First-principles data

Task: estimate the r2SCAN+rVV10 result for cation–anion codoped Pca2₁ Hf0.5Zr0.5O2 (Ga on 3.12% of cation sites, F on 1.56% of anion sites) (stress-free, one quasi-random Zr16Hf15GaO63F cell, single domain, axis 1 the long one and 3 along the polarization as counted from fluorite) (remark: not checked against measurements).
Answer: d33 -2.3 pm/V, d31 -3.4 pm/V, d32 -2.3 pm/V, d15 -3.8 pm/V, d24 7.9 pm/V and d33,f piezo coefficient of a clamped thin film (c-axis direction) -4.01 pm/V

Q: What does DFT-r2SCAN give for GaN (wurtzite), Mg content 12.5% and W content 4.17% of cation sites (stress-free, one quasi-random Ga40Mg6W2N48 cell, single domain) (remark: the same calculation in r2SCAN+rVV10 missed its lab check)?
A: The d33 is 3.7 pm/V, the d31 is -1.7 pm/V, the d15 is -2.7 pm/V and the d33,f piezo coefficient of a clamped thin film (c-axis direction) is 2.73 pm/V.

Task: estimate the DFT-PBEsol result for polar orthorhombic (Pca21) ZrO2 with N on 1.56% of the anion sites and Cl on 1.56% of the anion sites (stress-free, Zr32O62NCl cell, single domain, axis 1 the long one and 3 along the polarization as counted from fluorite) (remark: not checked against measurements).
Answer: d33 -2.5 pm/V, d31 -2.5 pm/V, d32 -3.2 pm/V, d15 -3.4 pm/V, d24 9.5 pm/V and d33,f piezo coefficient of a clamped thin film (c-axis direction) -4.33 pm/V

Q: What does DFT-HSE06 give for polar orthorhombic (Pca21) Hf0.5Zr0.5O2 with La on 3.12% of the cation sites and P on 3.12% of the cation sites (stress-free, one quasi-random Hf15Zr15LaPO64 cell, single domain, axis 1 the long one and 3 along the polarization as counted from fluorite) (remark: not checked against measurements)?
A: The d33 is -1.2 pm/V, the d31 is -5.6 pm/V, the d32 is -2.0 pm/V, the d15 is -3.6 pm/V, the d24 is 6.6 pm/V and the d33,f piezo coefficient of a clamped thin film (c-axis direction) is -3.45 pm/V.

Task: estimate the DFT (LDA) result for HfO2 (polar orthorhombic, No. 29) doped with Y and V on 9.38% and 9.38% of the cation sites respectively (stress-free, one quasi-random Hf26Y3V3O64 cell, single domain, axis 1 the long one and 3 along the polarization as counted from fluorite) (remark: not checked against measurements; uncertain, as one strain is very soft).
Answer: d33 -3.8 pm/V, d31 -2.0 pm/V, d32 -0.9 pm/V, d15 -12.8 pm/V and d24 7.2 pm/V

Q: What does r2SCAN+rVV10 give for cation–anion codoped Pca2₁ ZrO2 (Sc on 3.12% of cation sites, H on 1.56% of anion sites) (stress-free, one quasi-random Zr31ScO63H cell, single domain, axis 1 the long one and 3 along the polarization as counted from fluorite) (remark: not checked against measurements)?
A: The d33 is -2.4 pm/V, the d31 is -2.3 pm/V, the d32 is -3.1 pm/V, the d15 is -2.8 pm/V, the d24 is 8.0 pm/V and the d33,f piezo coefficient of a clamped thin film (c-axis direction) is -4.17 pm/V.

Task: estimate the DFT-PBEsol result for polar orthorhombic (Pca21) HfO2 with Al on 3.12% of the cation sites, Sc on 3.12% of the cation sites and compensating vacancies on 1.56% of the O sites (stress-free, one quasi-random Hf30AlScO63 cell, single domain, axis 1 the long one and 3 along the polarization as counted from fluorite) (remark: not checked against measurements).
Answer: d33 -2.8 pm/V, d31 -2.2 pm/V, d32 -1.6 pm/V, d15 -1.8 pm/V, d24 7.2 pm/V and d33,f piezo coefficient of a clamped thin film (c-axis direction) -4.01 pm/V

Q: What does DFT (LDA) give for polar o-Hf0.75Zr0.25O2 with 6.25% of the cations replaced by Al and 1.56% of the O sites left vacant as compensation (stress-free, one quasi-random Hf23Zr7Al2O63 cell, single domain, axis 1 the long one and 3 along the polarization as counted from fluorite) (remark: not checked against measurements)?
A: The d33 is -2.2 pm/V, the d31 is -2.3 pm/V, the d32 is -2.6 pm/V, the d15 is -4.4 pm/V, the d24 is 13.0 pm/V and the d33,f piezo coefficient of a clamped thin film (c-axis direction) is -3.79 pm/V.

Task: estimate the DFT-r2SCAN result for HfO2 (polar orthorhombic, No. 29) doped with Y and W on 6.25% and 3.12% of the cation sites respectively (stress-free, one quasi-random Hf29Y2WO64 cell, single domain, axis 1 the long one and 3 along the polarization as counted from fluorite) (remark: not checked against measurements).
Answer: d33 -1.7 pm/V, d31 -4.7 pm/V, d32 -1.8 pm/V, d15 -3.5 pm/V, d24 6.8 pm/V and d33,f piezo coefficient of a clamped thin film (c-axis direction) -3.46 pm/V

Task: estimate the DFT (LDA) result for Hf0.5Zr0.5O2 (polar orthorhombic, No. 29) doped with Sc and P on 9.38% and 9.38% of the cation sites respectively (stress-free, one quasi-random Hf13Zr13Sc3P3O64 cell, single domain, axis 1 the long one and 3 along the polarization as counted from fluorite) (remark: not checked against measurements).
Answer: d33 0.6 pm/V, d31 -1.3 pm/V, d32 -3.3 pm/V, d15 0.5 pm/V, d24 11.6 pm/V and d33,f piezo coefficient of a clamped thin film (c-axis direction) -1.19 pm/V

Q: What does DFT-HSE06 give for Hf0.5Zr0.5O2 (polar orthorhombic, No. 29) doped with Ga and P on 3.12% and 3.12% of the cation sites respectively (stress-free, one quasi-random Hf15Zr15GaPO64 cell, single domain, axis 1 the long one and 3 along the polarization as counted from fluorite) (remark: not checked against measurements)?
A: The d33 is -1.6 pm/V, the d31 is -8.1 pm/V, the d32 is -2.7 pm/V, the d15 is -6.1 pm/V, the d24 is 7.1 pm/V and the d33,f piezo coefficient of a clamped thin film (c-axis direction) is -4.33 pm/V.

Q: What does DFT-HSE06 give for Hf0.5Zr0.5O2 (polar orthorhombic, No. 29) doped with Y and V on 9.38% and 9.38% of the cation sites respectively (stress-free, one quasi-random Hf13Zr13Y3V3O64 cell, single domain, axis 1 the long one and 3 along the polarization as counted from fluorite) (remark: not checked against measurements; the polar phase is strongly distorted; uncertain, as one strain is very soft; functionals disagree widely)?
A: The d33 is -3.4 pm/V.